HSE06+D3(BJ) predicts that BiSb3S4F4 (Pm) (remark: doubtful: the cell and its end members may not have kept one structure) has a mixing energy relative to BiSF and SbSF in the Pnma structure of 3.372 meV per atom.